Simulation summary

HSE06 hybrid DFT gives MnCo5Tl6 (Cmmm, orthorhombic) a theoretical electronic band gap of 0.0 eV.